Crystal  Space group  System  Theory  Result
WSTe  R3m, No. 160  -  HSE06@PBE  calculated minimum vertical band gap 2.193 eV
lanthanum yttrium oxide  P-3m1, No. 164  (0001) in-plane biaxial strain of +3.6%  DFT (LDA)  strain-induced change in total energy 24.43 meV/atom; mean in-plane stress σ∥ (positive = tensile) 7.276 GPa